Q: What does RPBE give for bcc Ta (+1.5% biaxial strain in the (001) plane)?
A: The density of states within about 0.2 eV of the Fermi level is 1.387 states/eV per atom, the mean Fermi velocity is 5.655 10⁵ m/s, the energy relative to the unstrained cell is 5.777 meV/atom and the mean in-plane stress, positive in tension is 3.062 GPa.